compound; symmetry; case; theory; remark; result
TiMoN (100); P4/nmm, #129; 4.6 Å film; MS1; doubtful: it includes the strain energy of another functional's geometry; E_surf 2.9 J m-2
Ta2NbIn2Se6; C2, #5; Pb incorporated on the Ta sublattice (Pb_Ta), 1 in 6; MS1; doubtful: it includes the strain energy of another functional's geometry; energy of substitution 3.3 eV